DFT results

* SiH3Cl(a) → SiH3(a) + Cl(a) on Si-terminated t-MoSi2(112) predosed to a coverage of 6.5 Br atoms/nm², slab area 1.24 × 10⁻¹⁴ cm² per cell: harmonic transition-state theory on r²SCAN+rVV10//rev-vdW-DF2 (remark: the same calculation in rev-vdW-DF2 missed its lab check on clean surfaces' barriers; the surface itself rearranges; the layer rearranges into a higher form than its reference, and a lower one may exist; the layer has a lower arrangement that the search missed; the barrier may be too high, as the path starts above the reactants' lowest state) log10 of the reverse reaction rate per site in s⁻¹ at unit coverages and 300 °C -5.9
* *H2O2 → *OOH + *H on PF3*-precovered Rh(111), 3.0 PF3* nm⁻², slab area 1.01 × 10⁻¹⁴ cm² per cell: harmonic transition-state theory on rev-vdW-DF2 (remark: this method missed its lab check on clean surfaces' barriers; an adsorbed state may be short-lived; only an estimate, as no saddle converged; further bonds break past the saddle) log10 of the reverse reaction rate per site in s⁻¹ at unit coverages and 300 °C 6.5
* Langmuir–Hinshelwood step N2H4* + F* → NH2NH* + HF* on the (321) surface of Mo precovered with 10.8 F per nm², slab area 1.11 × 10⁻¹⁴ cm² per cell: harmonic transition-state theory on RPBE//rev-vdW-DF2 log10 of the reverse reaction rate per site in s⁻¹ at unit coverages and 300 °C 5.8
* the reaction IrH(PF3)4* → Ir(PF3)4* + H* on Ir(111) precovered with 5.0 O per nm², 1.61 nm² cell: harmonic transition-state theory on rev-vdW-DF2 (remark: this method missed its lab check on clean surfaces' barriers; a pose with a barely broken bond is lower; an adsorbed state may be short-lived; the saddle is mainly another motion than the bond's breaking) log10 of the reverse reaction rate per site in s⁻¹ at unit coverages and 300 °C 10.8
* hydrogen loss from adsorbed cyclo[CH2CH2CH2CH2CH2CH2CHCH] forming cyclo[CH2CH2CH2CHCH2CH2CHCH]* and H* on Al/Cu-terminated θ-CuAl2(101): harmonic transition-state theory on RPBE//rev-vdW-DF2 log10 of the reverse reaction rate per site in s⁻¹ at unit coverages and 300 °C 0.9, common logarithm of the reaction probability per molecule striking the surface from the gas at 300 °C -20.9
* SiH3CH3(ads) → CH3(ads) + SiH3(ads) on Si-terminated TiSi2(111) (C54 phase) precovered with 4.4×10¹⁴ CH3CH(CH3)O per cm², slab area 1.36 × 10⁻¹⁴ cm² per cell: harmonic transition-state theory on optB88-vdW//rev-vdW-DF2 (remark: the same calculation in rev-vdW-DF2 missed its lab check on clean surfaces' barriers; the surface itself rearranges; the layer rearranges into a higher form than its reference, and a lower one may exist; an adsorbed state may be short-lived; the layer has a lower arrangement that the search missed; counts from the reactant's rearranged layer; the top may be too high, as its layer is in a higher form than the reactant's; the search may have missed a lower arrangement of the layer) log10 of the reverse reaction rate per site in s⁻¹ at unit coverages and 300 °C 3.7
* O2* → 2 O* on O-precovered Ru(10-15) (8.9 O/nm²), slab area 1.35 × 10⁻¹⁴ cm² per cell: harmonic transition-state theory on optB88-vdW//rev-vdW-DF2 (remark: the same calculation in rev-vdW-DF2 missed its lab check on clean surfaces' barriers; the layer rearranges into a higher form than its reference, and a lower one may exist; the search may have missed a lower arrangement of the layer) log10 of the reverse reaction rate per site in s⁻¹ at unit coverages and 300 °C -9.2
* Cl loss from adsorbed SiHCl3 to give SiHCl2* and Cl* on the Co/Si termination of CoSi(100) after preadsorption of 3.4 CO/nm², slab area 1.17 × 10⁻¹⁴ cm² per cell: harmonic transition-state theory on rev-vdW-DF2 (remark: this method missed its lab check on clean surfaces' barriers; only an estimate, as no saddle converged) log10 of the reverse reaction rate per site in s⁻¹ at unit coverages and 300 °C 6.5, decadic logarithm of the reactive sticking coefficient at 300 °C in the absence of blocking by the layer 0.0
* reaction cyclo[CH(SiCl)CHCHCHCH]* → cyclo[CH(Si)CHCHCHCH]* + Cl* on Ni/Si-terminated NiSi(010) (axes b < a < c): harmonic transition-state theory on optB88-vdW//rev-vdW-DF2 (remark: the same calculation in rev-vdW-DF2 missed its lab check on barriers) log10 of the reverse reaction rate per site in s⁻¹ at unit coverages and 300 °C 9.4
* conversion of adsorbed Ti(CH3)Cl3 and adsorbed SiI3 into adsorbed Ti(CH3)Cl2 and adsorbed SiClI3 on Si/Ti-terminated Ti5Si3(0001): harmonic transition-state theory on r²SCAN+rVV10//rev-vdW-DF2 (remark: the same calculation in rev-vdW-DF2 missed its lab check on barriers; run without spin, with rev-vdW-DF2's change with spin added; the program warned about an electronic state; an adsorbed state has a lower form, perhaps behind a barrier; a pose with a barely broken bond is lower; only an estimate, as no saddle converged) log10 of the reverse reaction rate per site in s⁻¹ at unit coverages and 300 °C 10.6
* CO2* scission to CO* + O* on Al-terminated RuAl (100) precovered by 11.2 CO nm⁻², slab area 1.07 × 10⁻¹⁴ cm² per cell: harmonic transition-state theory on optB88-vdW//rev-vdW-DF2 (remark: the same calculation in rev-vdW-DF2 missed its lab check on clean surfaces' barriers; the layer rearranges into a higher form than its reference, and a lower one may exist) log10 of the reverse reaction rate per site in s⁻¹ at unit coverages and 300 °C 7.9, decadic logarithm of the reactive sticking coefficient at 300 °C in the absence of blocking by the layer -10.4
* the reaction SiH2I2* → SiH2I* + I* on Si-terminated PtSi(011) (axes b < a < c) precovered with 17.7 Pt per nm², 1.58 nm² cell: harmonic transition-state theory on r²SCAN+rVV10//rev-vdW-DF2 (remark: the same calculation in rev-vdW-DF2 missed its lab check on clean surfaces' barriers; the surface itself rearranges; an adsorbed state may be short-lived; the saddle is mainly another motion than the bond's breaking; further bonds break past the saddle) log10 of the reverse reaction rate per site in s⁻¹ at unit coverages and 300 °C -1.9